Calculated properties

[RPBE] TiN (Fm3̄m), ordered alloy with B substituting for 1 of 8 N atoms, neutral Ti8N7B cell of symmetry Fm-3m: average lattice constant a (per host unit cell) = 4.302 Å
[LAK on r²SCAN geometries] Ge-doped AlP (F-43m, 6.25% of P sites substituted, 1.5×10²¹ cm⁻³), periodic array of neutral dopants, at the undoped r2SCAN lattice, no spin-orbit coupling (remark: not checked against measurements; its carriers are neither clearly free nor bound): doping-induced conduction band edge shift (aligned at the host cores) = 0.073 eV, spectral weight retained by the conduction band edge = 99 %, proportion of the CBM wavefunction residing on Ge = 2.3 %
[r²SCAN+rVV10 on rescaled PBEsol geometries] Rh (Fm3̄m), Si solute atom at the (111) surface, unreconstructed, with the B step (close-packed, with a triangular microfacet), on the vicinal (332) surface with terraces 12.3 Å wide, one Si per 8.0 Å of step, relative to Si in place of a top-layer Rh atom in the terrace's middle (remark: not checked against measurements; run without spin, though the metal is nearly magnetic): substitutional site energy at a step-edge Rh position = -0.42 eV, site energy of the solute embedded in the lower terrace in place of a top-layer rhodium atom at the step foot = 0.30 eV, site energy of the solute adsorbed at the step, with a bulk reservoir for the extra rhodium atom = -0.11 eV, site energy as a terrace adatom (extra Rh atom referenced to the bulk) = 0.71 eV
[PBEsol] polar orthorhombic (Pca21) Hf₀.₇₅Zr₀.₂₅O₂ with Y on 12.5% of the cation sites and compensating vacancies on 3.12% of the O sites, stress-free, one quasi-random Hf21Zr7Y4O62 cell, uniform polarization reversal through the tetragonal structure (remark: not checked against measurements): ferroelectric switching energy barrier = 32.7 meV per formula unit, energy of the switched state relative to the initial state, with the dopant sites unchanged = 30.0 meV per formula unit, spontaneous polarization Ps (half the switched charge along c) = 37.5 μC/cm2
[r²SCAN+rVV10 + transition-state theory with a kT/h prefactor] a Ge dangling bond (backed by two Si and one Ge) near the interface of SiO2 on relaxed Si0.5Ge0.5(001), 0.5 Å into the Si0.5Ge0.5 from interface 2, total charge 0, reaction: Ge• + HCl → Ge-Cl + H (remark: one path at one site in one model; a route with other bond changes is lower; the released atom ends up bonded, not free; not checked against measurements): log₁₀ of the forward reaction rate (s⁻¹) including zero-point energy at 125 °C = 8.4, log₁₀ of the forward reaction rate (s⁻¹) including zero-point energy at 400 °C = 10.5, log10 of the ZPE-corrected reverse rate constant in s⁻¹ at 125 °C = -0.3, log10 of the ZPE-corrected reverse rate constant in s⁻¹ at 400 °C = 5.3
[DD-r²SCAN] alpha-quartz SiO₂, Al_Si–F_O center, in its lowest form at each charge (remark: the pair may not be bound; not checked against measurements): Ω_rel for q = -2 with EF at the valence-band maximum = 11.6 Å³, charge-state -2 relaxation volume, Fermi level pinned to the conduction band edge = -29.7 Å³, ∂E^f/∂ε_biax, (001) plane, tensile ε > 0, q = -2, EF = VBM = -56 meV/%, strain sensitivity of the defect formation energy under [100] uniaxial tensile stress, signed minimum over orientations (q = -2, Fermi level at VBM) = -48 meV/%, max. dE_f/dε over orientations (uniaxial stress ∥ [100], tensile ε > 0, q = -2, EF = E_VBM) = -1 meV/%
[HSE06 on r²SCAN geometries] amorphous In-Ga-Zn oxide (In:Ga:Zn = 4:1:1), H atom (of a hydroxyl; nearest O at 1.019 and 1.58 Å; its O has Ga at 1.94 Å (which has 4 O), In at 2.20 Å (3 O), In at 2.32 Å (6 O)) at interstitial H (charge -1; as a hydroxyl; nearest metals Ga at 2.5 Å, Ga at 2.5 Å, In at 2.6 Å, In at 2.7 Å and In at 2.8 Å) (remark: such values missed their lab check, which had only other elements; a learned potential made the glass; the structure isn't a minimum in HSE06; metals trap two of the electrons, and in HSE06 such forms are almost never as stable as charge +1): quadrupolar coupling C_Q(²H) = 0.155 MHz, ηQ = 0.06
[HSE06-D3(BJ)//r²SCAN+rVV10] otherwise clean Si₀.₅Ge₀.₅(001)-(2×1) coherently strained to Si (−2.0% strain), reaction SH* → S* + H* (decomposition of an adsorbed fragment; the group's H moves to a surface Si atom that is two bonds from its site) at the two atoms of one dimer (Si-SH and Si-H), 2.36 nm² cell (remark: not checked against measurements; one random arrangement of the alloy; the reference surface relaxed to a lower form): energy of the products relative to the reactants = 0.35 eV, energy of reaction to the product, lowest-energy site found = -0.26 eV
[r²SCAN-D4//ωB97X-D3(BJ)] gas-phase proton-transfer reaction NbHF₄ + H₂ → NbH₂F₃ + HF (remark: the same calculation in ωB97M-V missed its lab check on activation energies; the saddle lies below the separated products): ΔH‡ (298 K, singlet path, vs. separated reactants) = 139.9 kJ mol⁻¹
[LAK ΔSCF on r²SCAN geometries] amorphous indium zinc oxide with an atomic In:Zn ratio of 1:1, metal with a share of the trapped electrons at an O vacancy holding one H (charge -1; with two electrons trapped on metals) (remark: not checked against measurements; a learned potential made the glass; without the cell's charged background, about 0.2 eV higher per unit of positive charge; most sites may ionize in a larger cell; some sites aren't minima in HSE06; most sites are probably less stable than at charge +1): mean In 3d core-level binding-energy shift over 20 In sites (relative to the In mean in the defect-free film) = -0.46 eV, minimum In 3d core-level binding-energy shift over 20 In sites (relative to the In mean in the defect-free film) = -0.90 eV, highest In 3d core-level shift among 20 In sites, relative to the mean In 3d binding energy of the defect-free film = -0.01 eV, ΔEB(In 3d) relative to the In average in the defect-free film (mean of the 10 sites coordinated to 4 O) = -0.45 eV, ΔEB(In 3d) relative to the In average in the defect-free film (mean of the 4 sites coordinated to 5 O) = -0.54 eV
[DD-PBE0 on HSE06 geometries] diamond-cubic Ge, N_Ge–Si_Ge center, at the measured lattice, charge 0, spin 1/2, about Cs symmetry, nucleus: Ge with 4 Ge at 2.45 Å, 4.0 Å from the atom with the most spin (remark: the isotropic part lacks core polarization): a_iso(⁷³Ge) = -14.8 MHz, ⁷³Ge axial hyperfine parameter b (defined by A∥ = a + 2b) = -1.94 MHz
[B3LYP-D4/C-PCM with no outer waters] aqueous [Mg(SO4)(OH)(H2O)4]⁻, octahedral, singlet, ligand bound by 1 sulfuryl O; ligand, in any protonation state: sulfate: O-H bond distance (most positive H) = 0.970 Å, vibrational zero-point energy = 335.4 kJ mol⁻¹, co-ordination number of the magnesium centre = 6
[HSE06 ΔSCF on r²SCAN geometries] ZrHfO₄ (Pc), Y_Zr–Y_Zr center, polar orthorhombic phase, Hf and Zr in alternate (001) planes, charge 0, atom: O with 1 Hf at 1.99 Å and 2 Y at 2.11 to 2.21 Å, 2.1 Å from the defect (remark: such values missed their lab check): O 1s core-level shift relative to the same site in the perfect crystal = -0.77 eV, O 1s BE shift referenced to the mean over O sites in the pristine host = -1.00 eV
[HSE06 ΔSCF on r²SCAN+rVV10 geometries] bare α-Al2O3(0001), B atom (bonded to 3 H, and to O of the surface) of intact adsorbed BH3, coverage 0.73 per nm² (remark: its lab check passed, but had no case like this): B 1s binding energy (referenced to the vacuum level of the adsorbate-free surface, calibrated to one measured line) = 194.59 eV
[ωB97M-V without VV10//ωB97X-D3(BJ)] gaseous Sb(SMe)3, name: tris(methanethiolato)antimony (remark: not checked against measurements): mean static electronic polarizability volume α′ = 22.0 Å³
[PBE0-D3(BJ)//ωB97X-D3(BJ)] gas-phase protolysis Cu(P(CH3)3)Cp + HI → Cu(P(CH3)3)I + CpH (remark: the same calculation in ωB97M-V missed its lab check on transition metals' reaction enthalpies): ΔH of reaction at 298 K = -82.0 kJ mol⁻¹
[PBEsol on HSE06 geometries] β-Ga2O3 (C2/m), Be on Ga's site next to Sn on Ga's site, charge +1, spin 1/2, on the Ga site with 4 O at a mean 1.84 Å and the Ga site with 6 O at a mean 2.00 Å, about Cs symmetry, nucleus: Ga with 6 O at 1.94 to 2.09 Å, 4.18 Å from the atom with the most spin, mean of 2 alike (remark: the isotropic part lacks core polarization): isotropic hyperfine parameter a(⁶⁹Ga) = -9.04 MHz, dipolar hyperfine coupling T(⁶⁹Ga) (A∥ = A_iso + 2T) = 0.21 MHz
[HSE06-D3//r²SCAN+rVV10] AsH3 adsorbed on bare GaN(10-10), coverage 1.01 per nm², intact (remark: not checked against measurements): electronic adsorption energy ΔE_ads, exothermic negative = -1.01 eV
[r²SCAN+rVV10//rev-vdW-DF2] SiH₂CH₃ adsorbed on the Ni/Si-terminated (111) surface of NiSi precovered with 1.9 dmap per nm², 1.54 nm² cell, dmap: 1-dimethylamino-2-propoxide (remark: the same calculation in rev-vdW-DF2 missed its lab check on clean surfaces; the layer has a lower arrangement that the search missed; the clean surface's cell may differ in width): ΔΔE_ads vs. clean surface (positive = weaker binding) = 0.10 eV
[r²SCAN] crystalline InGaZnO₄ (R3m) at a substitutional Tl doping level of 1.4×10²¹/cm³ (Zn-site fraction 11.1%), crystal with Ga and Zn in separate layers, periodic array of neutral dopants, at the undoped r2SCAN lattice, no spin-orbit coupling (remark: not checked against measurements): height of the Fermi level above the conduction band bottom for rigid-band doping of the pure crystal to the same free-electron density = 1.338 eV, density of states at the Fermi energy for a rigid-band model of the pristine host with equal electron density = 2.1e+21 per eV per cm³
[DD-r²SCAN] beta-Si₃N₄, Si_N–Hᵢ center, on the N site with 3 Si neighbours at a mean 1.74 Å, net spin 1 μB at charge -1 and 0 μB at charge -2, in a metastable form at charge -1 (remark: one charge is never the lowest (negative U); the pair isn't bound at some charges): mass-weighted displacement ΔQ between charge states -1 and -2 = 2.80 amu^½ Å, peak atomic displacement for the -1/-2 charge-state pair = 0.39 Å
[r²SCAN-D4/SMD//B3LYP-D4] the aqueous cleavage of the In-P bond of In(OH)2(H2O)-PH2 (a cluster model of InP) by H2SO4, 3 further explicit waters, etchant at 1 mol/L, its parts already together, a path on which the metal first binds the new group (remark: this method missed its lab check; the metal has fewer neighbors than in many solids, so may react far more easily than its film; the metal may hold too few waters; ωB97M-V's barriers on metals are below measured ones): effective activation Gibbs energy at 25 °C (maximum rise above the lowest preceding minimum, reactants and off-path minima included) = 75.4 kJ mol⁻¹, log10 of the per-bond transition state theory rate in s⁻¹ at 25 °C with 1 M preformed etchant complex = -0.4
[B3LYP-D4/C-PCM] the fourth transition state in the aqueous cleavage of the Si-O bond of Si(NH2)2(OH)-OSiH3 (a cluster model of silicon oxynitride) by HF2⁻ with NH4⁺, 3 further explicit waters, etchant at 1 mol/L, its parts already together, associative path; at this point: Si-O breaks: Si–O distance to the leaving group = 2.809 Å, unsigned wavenumber of the imaginary mode = 82 cm⁻¹
[rev-vdW-DF2//r²SCAN+rVV10] fluorinated anatase TiO2(101), with 10.3 F per nm², reaction TiI* + 3 F* → Ti vacancy + TiF3I(g) at a top Ti atom (originally bonded to 4 O and 2 F), 1.16 nm² cell (remark: not checked against measurements): energy change on desorption of the etch product = 3.04 eV